Simulation summary

Compound & System & Method & Remark & Stable charge across the gap of Si [e] \\
\hline
a regular Si atom (as a self-trapping site) near the interface of HfO2/SiO2 on Si(110) & 2.4 Å into the amorphous SiO2 from interface 1, the upper (110) face of Si against SiO2, at a site bonded to 4 O & TASK & one site in one model; shallow levels aren't counted & 0.00 \\
near-interfacial B_Si defect with H incorporated in Si$_3$N$_4$-on-Si(001) & 0.7 Å from interface 1 on the Si side & HISS & one site in one model; shallow levels aren't counted; includes a wider rearrangement of the stack & 0.00 \\
(110) silicon with a SiO$_2$ overlayer & Si dangling bond (backed by three Si, a centre of the Pb family) with added F near the interface, 0.9 Å from interface 2 on the Si side & DFT (r2SCAN) & one site in one model; shallow levels aren't counted; a lower structure may be missing & 0.00 \\
S-decorated regular Si-Si bond near the Si$_4$O$_5$N$_2$/Si(001) interface & 0.1 Å from interface 2 on the amorphous Si$_4$O$_5$N$_2$ side & HISS & one site in one model; shallow levels aren't counted; the passivant doesn't stay bonded at the defect; includes a wider rearrangement of the stack & 0.00 \\